DFT results

compound	space group	system	theory	remark	result
CsPrS2	R-3m	Pr on Cs's site	r2SCAN+rVV10 with HSE06 band edges	further charges may be stable	PL FWHM (300 K, hole capture, initial charge +1) 0.40 eV
Sr3Al3Ge2SbO14	P321	N on O's site, site 6g at 0.16 0.7 0.33	r2SCAN with HSE06 band edges	-	spectral width of the emission at room temperature (e⁻ capture, initial q = 0) 0.74 eV
Bi2GeO5	Cmc2_1, No. 36	native Ge interstitial	HSE06 hybrid DFT	further charges may be stable	PL FWHM (300 K, hole capture, initial charge +3) 0.73 eV
C12H16CaK2N12O16	C2/m	Ca on K's site	r2SCAN+rVV10 with HSE06 band edges	further charges may be stable	PL FWHM (300 K, hole capture, initial charge 0) 1.12 eV
Li5TaO5	C2/m	interstitial O	r2SCAN with HSE06 band edges	-	spectral width of the emission at room temperature (e⁻ capture, initial q = -1) 0.83 eV
CaSiN2	Pbca	Si on N's site, site 8c at 0.15 0.72 0.04	r2SCAN with HSE06 band edges	further charges may be stable	PL FWHM (300 K, hole capture, initial charge -1) 0.55 eV
BaS3	P-42_1m, No. 113	Cl-for-S substitution, site 4e at 0.18 0.68 0.48	r2SCAN+rVV10 with HSE06 band edges	-	spectral width of the emission at room temperature (e⁻ capture, initial q = 0) 0.39 eV
BaP8	P-1	Si on P's site, site 2i at 0.1 0.73 0.96	r2SCAN with HSE06 band edges	-	spectral width of the emission at room temperature (e⁻ capture, initial q = 0) 0.27 eV
Li3SbO4	P2/c, No. 13	Si-for-Sb substitution	r2SCAN with HSE06 band edges	-	spectral width of the emission at room temperature (e⁻ capture, initial q = 0) 0.86 eV
ScI3	R-3, No. 148	native I interstitial	r2SCAN+rVV10 with HSE06 band edges	-	spectral width of the emission at room temperature (e⁻ capture, initial q = 0) 0.37 eV
Sr2Si2Se5	P21/c	P on Se's site, site 4e at 0.09 0.08 0.94	r2SCAN+rVV10 with HSE06 band edges	-	spectral width of the emission at room temperature (e⁻ capture, initial q = 0) 0.37 eV
TiO2-II	-	Ga-for-Ti substitution	r2SCAN with HSE06 band edges	-	spectral width of the emission at room temperature (e⁻ capture, initial q = 0) 0.64 eV
Er2MgSe4 spinel	-	Cr-for-Mg substitution	r2SCAN+rVV10 with HSE06 band edges	-	spectral width of the emission at room temperature (e⁻ capture, initial q = +1) 0.35 eV
TlCuThSe3	Cmcm	Nb on Th's site	r2SCAN+rVV10 with HSE06 band edges	-	PL FWHM (300 K, hole capture, initial charge -1) 0.28 eV
SrLaMgTaO6	Pc, No. 7	Zr-for-La substitution	r2SCAN with HSE06 band edges	-	PL FWHM (300 K, hole capture, initial charge 0) 0.67 eV
CsTbZnSe3	Cmcm, No. 63	Zn monovacancy	r2SCAN+rVV10 with HSE06 band edges	-	spectral width of the emission at room temperature (e⁻ capture, initial q = -1) 0.43 eV
LiSbF6	R-3	interstitial Li	r2SCAN with HSE06 band edges	further charges may be stable	PL FWHM (300 K, hole capture, initial charge 0) 0.91 eV
chalcopyrite BeGeAs2	-	As monovacancy	r2SCAN with HSE06 band edges	-	spectral width of the emission at room temperature (e⁻ capture, initial q = 0) 0.26 eV
GeSeS	P2_1/c, No. 14	S monovacancy	r2SCAN+rVV10 with HSE06 band edges	-	PL FWHM (300 K, hole capture, initial charge -1) 0.38 eV
rock-salt MgSe	Fm-3m	Al on Mg's site	r2SCAN with HSE06 band edges	-	PL FWHM (300 K, hole capture, initial charge 0) 0.41 eV
β-SiB3	-	Si monovacancy, site 8h at 0 0.15 0.0	r2SCAN with HSE06 band edges	further charges may be stable	PL FWHM (300 K, hole capture, initial charge -1) 0.36 eV
BiIn3S4	Cc, No. 9	Ni-for-Bi substitution	r2SCAN+rVV10 with HSE06 band edges	-	spectral width of the emission at room temperature (e⁻ capture, initial q = +2) 0.33 eV
monoclinic Ba2TiO4	-	Nb-for-Ti substitution	HSE06 hybrid DFT	-	PL FWHM (300 K, hole capture, initial charge 0) 0.77 eV
2H-WSe2	P6_3/mmc, No. 194	Sn-for-Se substitution	DD-RSH-CAM	-	spectral width of the emission at room temperature (e⁻ capture, initial q = 0) 0.21 eV
Sr6YAl(BO3)6	R-3	Si on B's site	r2SCAN with HSE06 band edges	-	PL FWHM (300 K, hole capture, initial charge -1) 0.88 eV
SbAsSe3	Pnma, No. 62	Se antisite on the As site	r2SCAN+rVV10 with HSE06 band edges	further charges may be stable	PL FWHM (300 K, hole capture, initial charge -1) 0.26 eV
Ba3Si2B6O16	P-1, No. 2	Be-for-B substitution, site 2i at 0.32 0.76 0.3	r2SCAN with HSE06 band edges	-	spectral width of the emission at room temperature (e⁻ capture, initial q = 0) 0.77 eV
Ba4Sn3O10	I4/mmm, No. 139	Ba monovacancy, site 4e at 0 0 0.3	r2SCAN with HSE06 band edges	further charges may be stable	spectral width of the emission at room temperature (e⁻ capture, initial q = -1) 0.55 eV
V2O5	Cc, No. 9	Li interstitial defect	r2SCAN with HSE06 band edges	further charges may be stable	PL FWHM (300 K, hole capture, initial charge 0) 0.58 eV
Ag2BeSiSe4	I-4, No. 82	Se antisite on the Si site	r2SCAN with HSE06 band edges	further charges may be stable	PL FWHM (300 K, hole capture, initial charge -1) 0.45 eV
ZrO2	Pca2_1, No. 29	Gd-for-Zr substitution	r2SCAN with HSE06 band edges	-	spectral width of the emission at room temperature (e⁻ capture, initial q = 0) 0.65 eV
NaErO2	C2/c	N on O's site, site 8f at 0.23 0.31 0.71	r2SCAN with HSE06 band edges	-	spectral width of the emission at room temperature (e⁻ capture, initial q = 0) 0.65 eV